{"formula": "Sr2Au4In3Ge", "sg": "P-4m2", "xc": "r²SCAN", "DOS at EF with SOC [per eV per atom]": 0.41}